Simulation summary

crystal & space group & system & method & remark & result \\
\hline
Cu2InGa3Te8 & F222 & - & mBEEF & - & computed band gap 0.00 eV \\
HRhS2 & - & isolated sheet & DFT (r2SCAN) & - & computed widest gap near the Fermi level 0.867 eV; computed gap between filled and empty levels 0.867 eV \\
K5AuCl4 (010) & C2/m & 8.9 Å thick & HISS+SOC & - & computed band gap 3.87 eV \\
Sc4In3N7 & Imm2 & neutral H interstitial (H_{i}), periodic cell with 28 atoms & hybrid DFT (HSE06) & doubtful & net spin moment of the cell 0.000 μB; largest spin moment on one atom 0.000 μB \\
SrLa3Zn2 & P4/mmm & - & DFT (PBEsol) & - & volume 30.8 Å³ per atom \\
La2Sn2O7 & Fd-3m & Lu substituting for La, 1 in 8 & DFT (r2SCAN) & - & substitution energy 0.18 eV \\
ScNiSn (10-10) & P-62m & 12.3 Å thick & DFT (PBEsol) & - & surface energy 1.64 J/m² \\
Pb3ZnSSe3 & Amm2 & - & hybrid DFT (HSE06) & - & mean electron mass 0.24 electron masses \\
CaAuGa & Imm2 & - & DFT (PBEsol) & - & energy of formation -0.73 eV per atom \\
PdGa4Al & I4/mcm & neutral Ga-on-Al antisite (Ga_{Al}), periodic cell with 24 atoms & DFT (r2SCAN) & doubtful & density of states within about 0.4 eV of the Fermi level 0.243 states/eV per atom \\
In5GaP5Sb & Pmm2 & - & DD-RSH-CAM & - & computed widest gap near the Fermi level 0.690 eV; computed gap between filled and empty levels 0.690 eV \\
CuAg3Cd2Ge2S2Te6 & P1 & - & MACE-MPA-0 (machine-learned potential) & - & volume 29.8 Å³ per atom \\
Zr2Ir6B & P4/mmm & Sc substituting for Zr, 1 in 8 & PET-MAD-S 1.6 (machine-learned potential) & - & substitution energy 0.01 eV \\
Ti3AuN & Cmcm & C replacing N (C_{N}), sublattice concentration 1/6 & SevenNet-l3i5 (machine-learned potential) & - & substitution energy 1.98 eV \\
Hf2TaSe6 & R-3 & - & rVV10 & - & density of states within about 0.2 eV of the Fermi level 0.435 states/eV per atom; shear modulus (Hill average) 24.94 GPa; Young's modulus (Hill average) 61.54 GPa; elastic constant C11 115.7 GPa; elastic constant C12 25.37 GPa; elastic constant C13 12.69 GPa \\
MgAl2GeN4 & I-42m & - & PET-OMat-S (machine-learned potential) & - & bulk modulus 169 GPa \\
La3Cu2Zn7 & C2/m & - & HISS & - & density of states within about 0.4 eV of the Fermi level 0.486 states/eV per atom \\
Cs2K2HgAs2 & R-3m & neutral Cs vacancy (V_{Cs}), periodic cell with 28 atoms & DFT (r2SCAN) & doubtful & net spin moment of the cell 0.247 μB; largest spin moment on one atom 0.019 μB \\
V5Ru6Si (010) & Cmmm & 6.3 Å thick & DFT (r2SCAN) & - & mean distance to the nearest neighbour 2.513 Å; distance between the film's outermost nuclei 4.398 Å; shortest distance between two atoms 2.459 Å \\
Al4PAs3 (11-20) & P3m1 & 7.9 Å thick & DFT (LDA) & - & ionization potential 5.70 eV \\
Nb3B4 (010) & Immm & 4.9 Å thick & r2SCAN+rVV10 & - & surface energy 4.14 J/m² \\
Si6C & R3m & Ge replacing C (Ge_{C}) (site 1 of 2), sublattice concentration 1/8 & DFT (r2SCAN) & - & density of states within about 0.4 eV of the Fermi level 0.063 states/eV per atom \\
Cu7Zn & Fm-3m & neutral C interstitial (C_{i}), periodic cell with 32 atoms & HLE17 & - & density of states within about 0.4 eV of the Fermi level 0.245 states/eV per atom \\
Ga2SnBi2 & I4/mmm & - & hybrid DFT (HSE06) & - & density of states within about 0.4 eV of the Fermi level 0.468 states/eV per atom \\